{"compound": "Zn5Ag2Ru", "space_group": "#12", "method": "DFT (PBEsol)", "remark": "doubtful", "average DOS within approximately ±0.4 eV of the Fermi level [states/eV per atom]": 0.368}
{"compound": "HfFePd6", "space_group": "P63/mmc", "system": "Pt substituting for Pd (site 2 of 2), 1 in 24", "method": "DFT (r2SCAN)", "average DOS within approximately ±0.4 eV of the Fermi level [states/eV per atom]": 0.453, "spin polarisation near the Fermi level [%]": -22.20, "net magnetic moment of the simulation cell (spin only) [μ_B]": 17.05, "max. atomic spin moment m_s [μ_B]": 3.663}
{"compound": "CoMgB", "space_group": "#129", "system": "neutral vacancy on the magnesium sublattice, 24 atoms per supercell", "method": "DFT (r2SCAN)", "average DOS within approximately ±0.4 eV of the Fermi level [states/eV per atom]": 0.342}
{"compound": "Os2O2BrCl3", "space_group": "C2", "method": "TM", "remark": "doubtful: it includes the strain energy of another functional's geometry", "E_f [eV atom⁻¹]": -0.6}
{"compound": "SnGeSi2O8", "space_group": "P-4", "method": "hybrid DFT (HSE06)", "calculated largest energy gap near the Fermi level [eV]": 5.616, "calculated energy of the lowest unoccupied state relative to the highest occupied state [eV]": 5.616}
{"compound": "lithium hafnium chloride (Li2HfCl6)", "system": "chlorine-site selenium in a sheet, sublattice concentration 1/24", "method": "hybrid DFT (HSE06)", "a-axis length [Å]": 6.377, "thickness excluding van der Waals radii [Å]": 3.224, "average of the 3 shortest interatomic distances from the doping site [Å]": 2.848, "ΔA_atom/A_atom [%]": 0.379}
{"compound": "NbW3CoNi3Ge4", "space_group": "Pm", "method": "SevenNet-0 (machine-learned potential)", "Debye characteristic temperature from elastic data [K]": 249.3}
{"compound": "Zn3Ni2Ca", "space_group": "#191", "system": "nickel-site copper, sublattice concentration 1/12", "method": "DFT (PBEsol)", "average DOS within approximately ±0.4 eV of the Fermi level [states/eV per atom]": 0.471}
{"compound": "V8GaC4", "space_group": "P-1", "system": "neutral Ga-on-V antisite (site 1 of 4), 26-atom cell, from the pure elements", "method": "DFT (PBEsol)", "formation energy [eV]": 2.4}
{"compound": "CrB-type YGe", "system": "(100) facet, d_slab = 10.6 Å", "method": "hybrid DFT (HSE06)", "electron work function [eV]": 3.8}
{"compound": "IrYSi3", "space_group": "#107", "system": "(100) facet, d_slab = 8.3 Å", "method": "BLYP", "remark": "doubtful: it includes the strain energy of another functional's geometry", "surface formation energy [J m⁻²]": 0.7}
{"compound": "GaAlNAs", "space_group": "Pmn21", "system": "Sn substituting for Al, 1 in 8", "method": "DFT (r2SCAN)", "average DOS within approximately ±0.4 eV of the Fermi level [states/eV per atom]": 0.118}
{"compound": "Mn5Cr", "space_group": "#38", "method": "DFT (r2SCAN)", "remark": "doubtful: it includes the strain energy of another functional's geometry", "E_f [eV atom⁻¹]": 0.6}
{"compound": "half-Heusler AlLiSi", "system": "silicon-site antimony, sublattice concentration 1/16", "method": "PET-OMat-S (machine-learned potential)", "substitution energy E_sub [eV]": 0.3}
{"compound": "Cu4Ni5", "space_group": "#139", "system": "(001) facet, d_slab = 7.0 Å", "method": "hybrid DFT (HSE06)", "remark": "doubtful: the cells may be in different spin or electronic states, so their differences needn't come from the stated change", "magnetic moment per atom [μ_B/atom]": 0.5}
{"compound": "La2MoO5", "space_group": "I4/m", "system": "Fe substituting for Mo, 1 in 4", "method": "r2SCAN+rVV10", "net magnetic moment of the simulation cell (spin only) [μ_B]": 2, "max. atomic spin moment m_s [μ_B]": 1.523}
{"compound": "scandium digermanide (ScGe2)", "space_group": "#70", "method": "MACE-MPA-0 (machine-learned potential)", "V/N [Å³/atom]": 20}
{"compound": "RuTa2", "space_group": "#139", "system": "(001) facet, d_slab = 4.8 Å", "method": "PET-MAD-S 1.6 (machine-learned potential)", "surface formation energy [J m⁻²]": 3.7}
{"compound": "V2WSi2", "system": "(100) film, about 10 Å thick (on the ordered crystal's own axes), with Ta for the outermost V", "method": "MS0", "electron work function [eV]": 4.3}
{"compound": "Al2Mo3Ti3", "space_group": "#155", "system": "(10-10) facet, d_slab = 8.1 Å", "method": "r2SCAN+SOC", "average DOS within approximately ±0.2 eV of the Fermi level [states/eV per atom]": 0.928}
{"compound": "InZn2AgS4", "space_group": "#121", "method": "GW (G0W0@r2SCAN)", "calculated largest energy gap near the Fermi level [eV]": 2.002, "calculated energy of the lowest unoccupied state relative to the highest occupied state [eV]": 2.002, "experiment": "Ag0.5In0.5ZnS2 (alloy): optical gap = 1.95 eV (solid solution of ZnS and AgInS2)"}
{"compound": "Au2Nb", "space_group": "#191", "system": "(10-10) facet, d_slab = 16.0 Å", "method": "TASK", "electron work function [eV]": 5.0}
{"compound": "MgCa2S3", "space_group": "#164", "system": "magnesium-site lithium, sublattice concentration 1/4", "method": "DD-r2SCANH", "remark": "doubtful", "net magnetic moment of the simulation cell (spin only) [μ_B]": 0.500, "max. atomic spin moment m_s [μ_B]": 0.037}
{"compound": "Ca6AuAg", "space_group": "I4/mmm", "system": "neutral H interstitial, 32-atom cell", "method": "DFT (r2SCAN)", "largest atomic shift in the host crystal [Å]": 0.125}
{"compound": "Pd5Pt3", "space_group": "#166", "method": "DFT (PBEsol)", "average DOS within approximately ±0.4 eV of the Fermi level [states/eV per atom]": 1.623}
{"compound": "ZnCuRh2Sc4", "space_group": "#166", "system": "neutral vacancy on the scandium sublattice (8-fold site), 32-atom host supercell, chemical potentials taken from the elemental phases", "method": "r2SCAN+D3(BJ)", "formation energy [eV]": 2.6}
{"compound": "CdHgTe2", "space_group": "P3m1", "system": "(11-20) surface, 11.5 Å film", "method": "DFT (PBEsol)", "surface formation energy [J m⁻²]": 0.2}
{"compound": "Fe8N", "system": "film with its surfaces parallel to the (101) planes, thickness ≈ 8 Å, Co substituted for the outermost Fe", "method": "DFT (r2SCAN)", "average DOS within approximately ±0.2 eV of the Fermi level [states/eV per atom]": 0.598, "spin polarisation near the Fermi level [%]": -37.67, "max. atomic spin moment m_s [μ_B]": 3.026}
{"compound": "SnAlS2", "space_group": "#140", "method": "DFT (PBEsol)", "remark": "without LO-TO splitting", "highest-frequency Γ mode without LO–TO splitting [cm-1]": 472}
{"compound": "HfAuAl", "space_group": "P-6m2", "system": "(11-20) surface, 8.8 Å film", "method": "MS1", "surface formation energy [J m⁻²]": 1.8}
{"compound": "SnNiSc", "space_group": "#216", "system": "(110) facet, d_slab = 4.3 Å", "method": "DFT (PBEsol)", "electron work function [eV]": 3.8}
{"compound": "Ba2MgAu3Zn4", "space_group": "P-4m2", "system": "neutral Au vacancy (4-fold site), 30-atom cell, from the pure elements", "method": "DFT-LDA", "remark": "doubtful: it includes the strain energy of another functional's geometry", "formation energy [eV]": 2.2}